Simulation summary

crystal, space group, case, functional, result
Au3Br8K3, "C2/c, no. 15", calcium substituting for potassium (Ca(K)), "r2SCAN+rVV10, against HSE06's band edges", "defect's deepest level, from the nearer band edge 0.36 eV; dopant donor level below the conduction-band bottom 0.46 eV"
N2O, "Pnma, no. 62", carbon substituting for nitrogen (C(N)), "r2SCAN+rVV10, against HSE06's band edges", "defect's deepest level, from the nearer band edge 3.55 eV; defect's donor level, below the conduction-band bottom 7.63 eV; defect's acceptor level, above the valence-band top 4.12 eV; defect's classical barrier to capture 13.86 eV; peak energy of the acceptor's emission 3.85 eV"
ordered BeSe0.75S0.25, "I-42m, no. 121", arsenic substituting for selenium (As(Se)), "r2SCAN, against HSE06's band edges", "defect's deepest level, from the nearer band edge 1.23 eV; defect's acceptor level, above the valence-band top 1.23 eV; defect's classical barrier to capture 1.79 eV; peak energy of the acceptor's emission 1.80 eV"
Ca3Sc4O9, C2/m, interstitial Cu, "r2SCAN, against HSE06's band edges", "defect's deepest level, from the nearer band edge 1.27 eV"